First-principles data

compound & symmetry & case & theory & remark & vacuum work function [eV] \\
\hline
(110) Sc$_2$IrCo surface & No. 225 & 8.9 Å film & HISS & doubtful & 3.83 \\
(11-20) FeCoNi$_2$ surface & No. 164 & 3.7 Å film & PBEsol & - & 4.53 \\
Ni3GaTe2 & - & Sn substituting for Ga in a sheet, 25% Sn & HSE06 & - & 4.51 \\
(100) Hf$_4$RuRh$_3$ surface & No. 139 & 6.8 Å film & HSE06 & - & 4.19 \\
(11-20) Co$_7$Ni$_2$ surface & No. 162 & 8.5 Å film & PBEsol & - & 4.70 \\
La$_3$Pd & - & (100) slab, about 7 Å thick & PBEsol+SOC & - & 2.99 \\
(100) LaAu$_2$ZnGa surface & No. 119 & 6.5 Å film & HSE06 & - & 3.86 \\
(100) ZrNb$_2$VN$_4$ surface & No. 44 & 7.4 Å film & r2SCAN+SOC & - & 3.78 \\
(010) HfPtSi$_2$ surface & No. 31 & 11.4 Å film & r2SCAN & - & 3.94 \\
SrMg3Cu & P21/m & (110) surface, 8.1 Å film & PBEsol & - & 3.07 \\
(11-20) MoPd$_3$ surface & No. 166 & 8.2 Å film & HSE06 & - & 4.54 \\
(110) Pd$_8$AgGa$_2$ surface & No. 12 & 3.8 Å film & LDA & - & 5.16 \\
ZrMoN & P4/nmm & (101) surface, 11.8 Å film & r2SCAN & - & 4.06 \\
GeSSe & - & As at the Se position in a sheet, 8.33% As & HSE06 & doubtful & 4.45 \\
(101) TiAu$_4$ surface & No. 87 & 10.1 Å film & HSE06 & - & 5.01 \\
La2AgCu & P4/mmm & (110) surface, 13.1 Å film & mBEEF & - & 2.83 \\